Simulation summary

With transition-state theory on optB88-vdW//r2SCAN+rVV10, we obtain for the reaction Mo(CO)5* + H2 → Mo(CO)5(H2) (which leaves the surface) on hydroxylated monoclinic ZrO2(-111), with 4.5 bridging OH per nm², carrying the product of Mo(CO)6 → Mo(CO)5* + CO (supercell area 1.33 nm², p_gas = 10 Pa) (remark: not checked against measurements) a common logarithm of the net per-site reaction rate in s⁻¹ at 150 °C, competition from other reactions ignored of -6.9, a common logarithm of the net per-site reaction rate in s⁻¹ at 250 °C, competition from other reactions ignored of -4.9, a common logarithm of the net per-site reaction rate in s⁻¹ at 350 °C, competition from other reactions ignored of -3.6 and a common logarithm of the net per-site reaction rate in s⁻¹ at 450 °C, competition from other reactions ignored of -2.6.